Computed values

lithium magnesium bromide (Li2MgBr4) (space group Cmmm) was studied in r²SCAN, where its electron mass (along c) equals 0.31 m_e, its electron mass (along b) equals 0.35 m_e and its electron mass (along a) equals 0.36 m_e.
LiNbCl6 (space group R-3) was studied in r2SCAN+rVV10, where its electron mass (in the ab plane) equals 1.8 m_e and its electron mass (along c) equals 4.1 m_e.
Within r2SCAN+rVV10, C12H10Cl2N6O8 (space group P-1) is found to have an electron mass (along a) of 1.4 m_e.
Within r2SCAN+rVV10, C14H9Cl3N2 (space group P-1) is found to have an electron mass (at 3° from [110]) of 7.0 m_e.
magnesium zinc oxide (MgZn7O8) (space group Cm) was studied in r²SCAN, where its electron mass (at 9° from a) equals 0.23 m_e, its electron mass (along b) equals 0.24 m_e and its electron mass (at 9° from the normal to the ab plane) equals 0.24 m_e.
Within r2SCAN+rVV10, terbium holmium chloride (TbHoCl3) (space group C2/m) is found to have an electron mass (along b) of 0.87 m_e, an electron mass (at 6° from c) of 1.4 m_e and an electron mass (at 6° from the normal to the bc plane) of 6.5 m_e.
cesium rubidium scandium chloride (CsRb2ScCl6) (space group P21/c) was studied in r2SCAN+rVV10, where its electron mass (along b) equals 7.5 m_e, its electron mass (at 17° from a) equals 7.6 m_e and its electron mass (at 17° from the normal to the ab plane) equals 11 m_e.
Within r2SCAN+rVV10, RbKTe2 (space group P-62m) is found to have an electron mass (in the ab plane) of 15 m_e and an electron mass (along c) of 0.10 m_e.
Within r2SCAN+rVV10, barium lead selenide (BaPbSe2) (space group Pmm2) is found to have an electron mass (along c) of 0.20 m_e, an electron mass (along a) of 0.22 m_e and an electron mass (along b) of 0.94 m_e.
CuTcO4Br (space group P-1) was studied in r²SCAN, where its electron mass (at 12° from a) equals 2.7 m_e, its electron mass (at 12° from [01−1]) equals 25 m_e and its electron mass (at 23° from [111]) equals 32 m_e.
Within r2SCAN+rVV10, potassium lanthanum protactinium sulfide (KLaPaS4) (space group Imma) is found to have an electron mass (along b) of 0.97 m_e, an electron mass (along c) of 2.5 m_e and an electron mass (along a) of 3.1 m_e.
Within r2SCAN+U, Ca2FeAl2Si4BO16 (space group P-1) is found to have an electron mass (at 2° from a) of 45 m_e.
K3SmAs2S8 (space group C2/c) was studied in r2SCAN+rVV10, where its electron mass (at 8° from [101]) equals 0.82 m_e, its electron mass (at 3° from [10−1]) equals 1.0 m_e and its electron mass (along b) equals 1.4 m_e.
Within r²SCAN, NaCa2AtO6 (space group P21/c) is found to have an electron mass (along b) of 0.85 m_e, an electron mass (at 10° from the normal to the bc plane) of 1.0 m_e and an electron mass (at 10° from c) of 1.1 m_e.
Within r²SCAN, Ruddlesden–Popper NaPrTiO4 is found to have an electron mass (in the ab plane) of 0.61 m_e.
calcium platinum oxide (Ca2Pt3O8) (space group R-3m) was studied in r²SCAN, where its electron mass (in the ab plane) equals 1.8 m_e and its electron mass (along c) equals 1.6 m_e.
Within r2SCAN+U+rVV10, cesium lead vanadium bromide (CsPb2VBr8) (space group P-1) is found to have an electron mass (at 3° from [01−1]) of 20 m_e and an electron mass (at 2° from the normal to the bc plane) of 26 m_e.
Within r2SCAN+U, Cs3U2SCl10 (space group I4/mmm) is found to have an electron mass (in the ab plane) of 29 m_e and an electron mass (along c) of 4.2 m_e.
strontium palladium molybdenum oxide (Sr2PdMoO6) (space group C2/m) was studied in r²SCAN, where its electron mass (at 11° from c) equals 0.47 m_e, its electron mass (along b) equals 0.55 m_e and its electron mass (at 11° from the normal to the bc plane) equals 5.6 m_e.
potassium cerium bromide (KCeBr3) (space group C2/m) was studied in r2SCAN+U, where its electron mass (along b) equals 2.5 m_e and its electron mass (along a) equals 15 m_e.
Within r²SCAN, silver scandium oxide (Ag2ScO4) (space group C2/c) is found to have an electron mass (at 2° from the normal to the ab plane) of 1.6 m_e, an electron mass (at 2° from a) of 2.0 m_e and an electron mass (along b) of 2.5 m_e.
Within r²SCAN, yttrium hafnium oxide (Y2HfO5) (space group C2/c) is found to have an electron mass (along b) of 1.1 m_e, an electron mass (along c) of 3.1 m_e and an electron mass (normal to the bc plane) of 16 m_e.
Within r²SCAN, sodium thallium plutonium fluoride (NaTl2PuF6) (space group C2/m) is found to have an electron mass (at 4° from the normal to the bc plane) of 0.34 m_e, an electron mass (at 4° from c) of 0.75 m_e and an electron mass (along b) of 0.77 m_e.
Within r2SCAN+rVV10, gallium iodide (GaI3) (space group P21/c) is found to have an electron mass (at 21° from [101]) of 1.6 m_e, an electron mass (along b) of 2.8 m_e and an electron mass (at 8° from [10−1]) of 3.8 m_e.